First-principles data

* LuCuO2 in P6_3/mmc: HSE06 hybrid DFT average volume per atom 15 A^3/atom
* LiCuGa2Se4 in I-4: r2SCAN meta-GGA average volume per atom 22 A^3/atom